According to DFT-PBEsol, CoPt (space group #194) (no spin) (remark: doubtful) has an energy relative to the ferromagnetically initialized state of 433.0 meV per Co atom.